First-principles data

Zr$_2$TiVN$_4$ (space group No. 139)
functional: mBEEF
remark: not the ground state; doubtful
DOS near E$_F$ (about ±0.2 eV): 0.222 states/eV per atom
electron spin polarization in an energy window around E$_F$: -30.21 %
largest single-site spin moment (m$_{max}$): 2.146 Bohr magnetons